YCu5 on AlGaN2(000-1)
functional: r²SCAN
energy per unit interface area: 0.81 J/m2

CaGe deposited on β-Ga$_{2}$O$_{3}$(010)
functional: r²SCAN
energy per unit interface area: -0.43 J/m2

scandium diboride deposited on 6H-SiC(000$\bar{1}$)
functional: r²SCAN
energy per unit interface area: 0.77 J/m2

platinum digermanide deposited on AlGaAs$_{2}$(110)
functional: r²SCAN
energy per unit interface area: 0.71 J/m2

YIr deposited on cadmium sulfide (000$\bar{1}$)
functional: r²SCAN
energy per unit interface area: -1.23 J/m2

yttrium antimonide deposited on InGaP$_{2}$(110)
functional: r²SCAN
energy per unit interface area: 0.30 J/m2

ruthenium diboride deposited on β-Ga$_{2}$O$_{3}$(001)
functional: r²SCAN
energy per unit interface area: 1.17 J/m2

VZn$_{3}$ deposited on zinc oxide (0001)
functional: r²SCAN
energy per unit interface area: 0.74 J/m2

hafnium trialuminide deposited on silicon(110)
functional: r²SCAN
energy per unit interface area: 1.00 J/m2

Sc$_{3}$RuC$_{4}$ deposited on InGaP$_{2}$(001)
functional: r²SCAN
energy per unit interface area: -0.34 J/m2

tungsten disilicide deposited on AlGaN$_{2}$(0001)
functional: r²SCAN
energy per unit interface area: 2.19 J/m2

CuAl deposited on SiGe(100)
functional: r²SCAN
energy per unit interface area: 1.03 J/m2

MoNi$_{3}$ deposited on N-terminated diamond(100)
functional: r²SCAN
energy per unit interface area: 3.46 J/m2

ZrMo$_{2}$ deposited on zinc oxide (10$\bar{1}$0)
functional: r²SCAN
energy per unit interface area: -1.81 J/m2

Sn on InAlAs2(110)
functional: r²SCAN
energy per unit interface area: 0.44 J/m2

gallium deposited on In$_{2}$AsP(001)
functional: r²SCAN
energy per unit interface area: 0.28 J/m2

MoRh$_{3}$ deposited on O-terminated diamond(111)
functional: r²SCAN
energy per unit interface area: -2.02 J/m2

pentatantalum trisilicide deposited on silicon(100), with interfacial H
functional: r²SCAN
energy per unit interface area: 1.56 J/m2

OsB2 on Si(001)
functional: r²SCAN
energy per unit interface area: 1.24 J/m2

erbium monosilicide deposited on O-terminated diamond(100)
functional: r²SCAN
energy per unit interface area: -3.98 J/m2

tungsten disilicide deposited on silicon(100), with interfacial La
functional: r²SCAN
energy per unit interface area: 1.39 J/m2

VRh3 on diamond(001)
functional: r²SCAN
energy per unit interface area: 3.96 J/m2

pentatantalum trisilicide deposited on silicon(111), with interfacial S
functional: r²SCAN
energy per unit interface area: 1.17 J/m2

Zr$_{3}$Au deposited on 6H-SiC(0001)
functional: r²SCAN
energy per unit interface area: 1.06 J/m2